{"formula": "Sc2(CN2)3", "sg": "R-3c, No. 167", "xc": "r2SCAN meta-GGA", "phonon cutoff frequency [cm⁻¹]": 2275, "arithmetic mean of the phonon frequencies [cm⁻¹]": 605, "first-moment Debye temperature [K]": 1161, "width of the widest forbidden frequency range between phonon bands [cm⁻¹]": 673, "zero-point energy [meV/atom]": 112.6, "c_v at 298 K [J g⁻¹ K⁻¹]": 0.831}
{"formula": "CaAgAs", "sg": "Pnma, No. 62", "xc": "r2SCAN meta-GGA", "remark": "may be too low, without LO-TO splitting", "phonon cutoff frequency [cm⁻¹]": 237}
{"formula": "ordered Rb2.5Na0.5As", "sg": "P6_3/mmc, No. 194", "xc": "r²SCAN+rVV10", "remark": "has imaginary modes; may be too low, without LO-TO splitting", "phonon cutoff frequency [cm⁻¹]": 277}
{"formula": "Gd3WO6(BO3)", "sg": "P6_3, No. 173", "xc": "r2SCAN meta-GGA", "phonon cutoff frequency [cm⁻¹]": 1361, "zone-center wavenumber ν_LO of the highest longitudinal mode [cm⁻¹]": 1361, "arithmetic mean of the phonon frequencies [cm⁻¹]": 402, "first-moment Debye temperature [K]": 772, "width of the widest forbidden frequency range between phonon bands [cm⁻¹]": 322, "zero-point energy [meV/atom]": 74.8}
{"formula": "Heusler NdAg2In", "xc": "r2SCAN meta-GGA", "phonon cutoff frequency [cm⁻¹]": 146, "arithmetic mean of the phonon frequencies [cm⁻¹]": 90, "first-moment Debye temperature [K]": 173, "width of the widest forbidden frequency range between phonon bands [cm⁻¹]": 12, "zero-point energy [meV/atom]": 16.7, "c_v at 298 K [J g⁻¹ K⁻¹]": 0.206}
{"formula": "SrCaCuO3", "sg": "C2/m, No. 12", "xc": "r2SCAN meta-GGA", "phonon cutoff frequency [cm⁻¹]": 632, "zone-center wavenumber ν_LO of the highest longitudinal mode [cm⁻¹]": 632, "arithmetic mean of the phonon frequencies [cm⁻¹]": 282, "first-moment Debye temperature [K]": 542, "width of the widest forbidden frequency range between phonon bands [cm⁻¹]": 0, "zero-point energy [meV/atom]": 52.5}
{"formula": "HfP2S6", "sg": "R3, No. 146", "xc": "r²SCAN+rVV10", "phonon cutoff frequency [cm⁻¹]": 610, "zone-center wavenumber ν_LO of the highest longitudinal mode [cm⁻¹]": 606, "arithmetic mean of the phonon frequencies [cm⁻¹]": 273, "first-moment Debye temperature [K]": 523, "width of the widest forbidden frequency range between phonon bands [cm⁻¹]": 107, "zero-point energy [meV/atom]": 50.7}
{"formula": "Rb2NaGaF6", "sg": "Fm-3m", "xc": "r2SCAN meta-GGA", "phonon cutoff frequency [cm⁻¹]": 531, "arithmetic mean of the phonon frequencies [cm⁻¹]": 230, "first-moment Debye temperature [K]": 441, "width of the widest forbidden frequency range between phonon bands [cm⁻¹]": 39, "zero-point energy [meV/atom]": 42.7, "c_v at 298 K [J g⁻¹ K⁻¹]": 0.583}
{"formula": "Li3BS3", "sg": "Pnma, No. 62", "xc": "r2SCAN meta-GGA", "phonon cutoff frequency [cm⁻¹]": 865, "zone-center wavenumber ν_LO of the highest longitudinal mode [cm⁻¹]": 864, "arithmetic mean of the phonon frequencies [cm⁻¹]": 318, "first-moment Debye temperature [K]": 610, "width of the widest forbidden frequency range between phonon bands [cm⁻¹]": 312, "zero-point energy [meV/atom]": 59.2}
{"formula": "Sc4Ti3O12", "sg": "P1, No. 1", "xc": "r2SCAN meta-GGA", "phonon cutoff frequency [cm⁻¹]": 805, "zone-center wavenumber ν_LO of the highest longitudinal mode [cm⁻¹]": 805, "arithmetic mean of the phonon frequencies [cm⁻¹]": 385, "first-moment Debye temperature [K]": 738, "width of the widest forbidden frequency range between phonon bands [cm⁻¹]": 0, "zero-point energy [meV/atom]": 71.6}
{"formula": "NaAl(CO3)(OH)2", "sg": "Imma, No. 74", "xc": "r2SCAN meta-GGA", "phonon cutoff frequency [cm⁻¹]": 3470, "zone-center wavenumber ν_LO of the highest longitudinal mode [cm⁻¹]": 3470, "arithmetic mean of the phonon frequencies [cm⁻¹]": 763, "first-moment Debye temperature [K]": 1463, "width of the widest forbidden frequency range between phonon bands [cm⁻¹]": 1718, "zero-point energy [meV/atom]": 141.9}
{"formula": "K2NiP2", "sg": "Cmcm, No. 63", "xc": "r2SCAN meta-GGA", "phonon cutoff frequency [cm⁻¹]": 504, "arithmetic mean of the phonon frequencies [cm⁻¹]": 179, "first-moment Debye temperature [K]": 343, "width of the widest forbidden frequency range between phonon bands [cm⁻¹]": 115, "zero-point energy [meV/atom]": 33.2, "c_v at 298 K [J g⁻¹ K⁻¹]": 0.579}
{"formula": "CaTiO3", "sg": "P21/c", "xc": "r2SCAN meta-GGA", "phonon cutoff frequency [cm⁻¹]": 832, "zone-center wavenumber ν_LO of the highest longitudinal mode [cm⁻¹]": 832, "arithmetic mean of the phonon frequencies [cm⁻¹]": 369, "first-moment Debye temperature [K]": 708, "width of the widest forbidden frequency range between phonon bands [cm⁻¹]": 37, "zero-point energy [meV/atom]": 68.6, "measured": "CaTiO3 (Pnma): Debye temperature 750 K (calorimetric, from low-temperature heat capacity)"}
{"formula": "Cu2ZnO4", "sg": "R3m, No. 160", "xc": "r2SCAN meta-GGA", "remark": "may be too low, without LO-TO splitting", "phonon cutoff frequency [cm⁻¹]": 648}
{"formula": "Tl3NbSe4", "sg": "I-43m, No. 217", "xc": "r²SCAN+rVV10", "phonon cutoff frequency [cm⁻¹]": 322, "zone-center wavenumber ν_LO of the highest longitudinal mode [cm⁻¹]": 322, "arithmetic mean of the phonon frequencies [cm⁻¹]": 102, "first-moment Debye temperature [K]": 196, "width of the widest forbidden frequency range between phonon bands [cm⁻¹]": 132, "zero-point energy [meV/atom]": 19.0}
{"formula": "BaLaZnNbO6", "sg": "P1, No. 1", "xc": "r2SCAN meta-GGA", "phonon cutoff frequency [cm⁻¹]": 754, "zone-center wavenumber ν_LO of the highest longitudinal mode [cm⁻¹]": 754, "arithmetic mean of the phonon frequencies [cm⁻¹]": 293, "first-moment Debye temperature [K]": 561, "width of the widest forbidden frequency range between phonon bands [cm⁻¹]": 74, "zero-point energy [meV/atom]": 54.4}